ωB97M-V//PBE0-D3(BJ) gives the gas-phase reaction Ni(CO)3(PF3) → Ni(CO)2(PF3) + CO (remark: this method missed its lab check; unsure, as CCSD(T) disagrees) a reaction Gibbs energy, ΔrG, at T = 500 K and p = 1 bar of 26 kJ/mol and a reaction Gibbs energy, ΔrG, at T = 700 K and p = 1 bar of -7 kJ/mol.